DFT results

DFT (r2SCAN) gives orthorhombic GeSi$_8$C$_3$ (Pmm2) a DOS near E$_F$ (about ±0.4 eV) of 0.087 states/eV per atom.

hybrid DFT (HSE06) gives a (110) slab of tetragonal ZrNbO$_4$ (zirconium niobium oxide) (I4$_1$md) (4.8 Å slab) (remark: doubtful) a computed bandgap energy of 1.31 eV.

hybrid DFT (HSE06) gives orthorhombic Nb$_4$Mo$_2$SiGe$_3$ (Amm2) an E$_{form}$ of -0.45 eV/atom.

DFT (r2SCAN) predicts that Pd-site Pb in tetragonal TiPd$_2$ intermetallic (I4/mmm) (1 out of 18) has a DOS near E$_F$ (about ±0.4 eV) of 0.511 states/eV per atom.